DFT results

When a Bi substitutional on Mo in KLaMoO4 (P4/nmm, No. 129) (1 out of 4) is calculated with GGA-PBEsol, the average DOS within approximately ±0.4 eV of the Fermi level is 0.281 states/eV per atom, the spin polarisation near the Fermi level is 43.20 %, the net spin magnetization integrated over the cell is 3.707 Bohr magnetons and the largest on-site spin moment is 0.507 Bohr magnetons.